First-principles data

formula & case & method & remark & result \\
\hline
clean W(110) surface & surface W atom (bonded to H and 10 W, and to C of the adsorbate; level with the adsorbate-free surface's top heavy atom; one of 3 alike) beside intact adsorbed (2,4-dimethylpentadienyl)(ethylcyclopentadienyl)ruthenium, adsorbed at a surface density of 0.88 × 10¹⁴ per cm² & RPBE ΔSCF on r2SCAN+rVV10 geometries & its lab check passed, but had no case like this; partly dissociated, with a bond stretched by over 18% & W 4f7/2 core-level binding energy relative to EF (calibrated against one experimental peak) 31.23 eV; binding energy offset of the tungsten 4f7/2 photoemission peak from the substrate's own peak -0.16 eV \\
gaseous tetrafluorooxotungsten (WOF4) & W atom (bonded to O and 4 F), molecule in vacuo & RPBE ΔSCF on r2SCAN+rVV10 geometries & its lab check passed, but lacked some of these elements; its calibration, in a metal, may not carry over; functionals disagree widely; less sure for a transition metal in a compound & tungsten 4f7/2 ionisation energy referred to the vacuum level and calibrated against one measured line 44.10 eV \\
amorphous HfO2 between W(110) electrodes with 6.2 more O per nm² & W atom (bonded to 2 O at 2.20 to 2.34 Å and 9 W at 2.65 to 3.28 Å; in the electrode's outer plane) in a stack & LAK ΔSCF on r2SCAN geometries & atoms' shifts narrowly missed their lab check; one small model of the interface; the stack has a lower, rebuilt form & W 4f7/2 core-level binding energy referenced to EF and calibrated against one experimental peak 31.32 eV; ΔBE (W 4f, vs. electrode-interior mean) 0.16 eV \\
clean m-WO3(001) & surface W atom (bonded to 6 O; 1.7 Å below the surface's top heavy atom; one of 4 alike) & PBEsol ΔSCF on r2SCAN+rVV10 geometries & its lab check passed, but had no case like this; its calibration, in a metal, may not carry over; less sure, as electrons probably drifted into a level that the hole pulls down; functionals disagree widely; less sure for a transition metal in a compound & tungsten 4f7/2 ionisation energy referred to the vacuum level and calibrated against one measured line 41.20 eV \\
clean m-HfO2(001) & W atom (in F5W; bonded to 5 F, and to O of the surface) of reacted WF6 (split into F5OW (with O from the slab, on Hf) and F (on Hf)), adsorbed at a surface density of 0.95 × 10¹⁴ per cm² & PBEsol ΔSCF on r2SCAN+rVV10 geometries & its lab check passed, but had no case like this; the surface is metastable, as it has a lower form; its calibration, in a metal, may not carry over; other products may be lower; less sure, as electrons probably drifted into a level that the hole pulls down; functionals disagree widely; less sure for a transition metal in a compound & EB(W 4f7/2) (adsorbate-free surface E_vac = 0, calibrated to one experimental line) 42.22 eV \\
orthorhombic Hf0.5Zr0.5O2 capacitor with W(001) electrodes & W atom (bonded to 13 W at 2.65 to 3.29 Å and 1 Hf at 3.47 Å; 1.4 Å into the electrode from the electrode's outer plane that the polarization points towards) in a stack & LAK ΔSCF on r2SCAN geometries & atoms' shifts narrowly missed their lab check; one small model of the interface & W 4f7/2 core-level binding energy referenced to EF and calibrated against one experimental peak 31.05 eV; ΔBE (W 4f, vs. electrode-interior mean) 0.04 eV \\
(101)-oriented α-cristobalite SiO2 with a single-silanol surface concentration of 4.9 × 10¹⁴ cm⁻² & W atom (in C2H5F4W; bonded to 4 F and C, and to O of the surface) of the adsorbed product of the step O-WF5* + BEt3 → O-WEtF4* + BEt2F (earlier: WF6 binds at O-H and loses F as HF), adsorbed at a surface density of 0.61 × 10¹⁴ per cm² & r2SCAN ΔSCF on r2SCAN+rVV10 geometries & its lab check passed, but had no case like this; its calibration, in a metal, may not carry over; the product may have lower forms; less sure, as electrons probably drifted into a level that the hole pulls down; functionals disagree widely; less sure for a transition metal in a compound & EB(W 4f7/2) (adsorbate-free surface E_vac = 0, calibrated to one experimental line) 42.83 eV \\
amorphous SiO2 between W(110) electrodes with 1.8 more O per nm² & W atom (bonded to 14 W at 2.72 to 3.17 Å; 4.4 Å into the electrode from the electrode's outer plane) in a stack & LAK ΔSCF on r2SCAN geometries & atoms' shifts narrowly missed their lab check; one small model of the interface; the stack has a lower, rebuilt form & W 4f7/2 core-level binding energy referenced to EF and calibrated against one experimental peak 31.18 eV; ΔBE (W 4f, vs. electrode-interior mean) 0.00 eV \\
hydroxylated α-Al2O3(0001), with 15.3 bridging OH per nm² & W atom (in F5W; bonded to 5 F, and to O of the surface) of the adsorbed product of the step O-H* + WF6 → O-WF5* + HF, coverage 0.73 per nm² & r2SCAN ΔSCF on r2SCAN+rVV10 geometries & its lab check passed, but had no case like this; its calibration, in a metal, may not carry over; the product may have lower forms; less sure, as electrons probably drifted into a level that the hole pulls down; functionals disagree widely; less sure for a transition metal in a compound & EB(W 4f7/2) (adsorbate-free surface E_vac = 0, calibrated to one experimental line) 41.25 eV \\
NH2- and NH-covered beta-phase Si3N4(0001) (6.0 and 6.0 per nm², respectively) & W atom (in F5H5HfN3W; bonded to N and 5 F) of the adsorbed product of the step Hf-N-H* + WF6 → Hf-N-WF5* + HF (earlier: HfCl4 binds at N-H and loses Cl as HCl, then NH3 replaces the grafted group's Cl with NH2, releasing HCl (three times)), adsorbed at a surface density of 0.67 × 10¹⁴ per cm² & r2SCAN ΔSCF on r2SCAN+rVV10 geometries & its lab check passed, but had no case like this; its calibration, in a metal, may not carry over; the product may have lower forms; less sure, as electrons probably drifted into a level that the hole pulls down; functionals disagree widely; less sure for a transition metal in a compound & EB(W 4f7/2) (adsorbate-free surface E_vac = 0, calibrated to one experimental line) 39.40 eV \\
clean Si-Co-Si trilayer-terminated CoSi2(111) & W atom (in C5O5W; bonded to 5 C, and to 2 Si and Co of the surface) of reacted W(CO)6 (split into C5O5W (on Co and Si) and CO (on Co)), adsorbed at a surface density of 0.91 × 10¹⁴ per cm² & r2SCAN ΔSCF on r2SCAN+rVV10 geometries & its lab check passed, but had no case like this; its calibration, in a metal, may not carry over; other products may be lower; less sure for a transition metal in a compound & W 4f7/2 core-level binding energy relative to EF (calibrated against one experimental peak) 31.38 eV \\
clean Cu(111) surface & W atom (in C5O5W; bonded to 5 C, and to 3 Cu of the surface) of reacted W(CO)6 (split into C5O5W (on Cu) and CO (on Cu)), adsorbed at a surface density of 1.14 × 10¹⁴ per cm² & PBEsol ΔSCF on r2SCAN+rVV10 geometries & its lab check passed, but had no case like this; its calibration, in a metal, may not carry over; other products may be lower; less sure for a transition metal in a compound & W 4f7/2 core-level binding energy relative to EF (calibrated against one experimental peak) 31.17 eV \\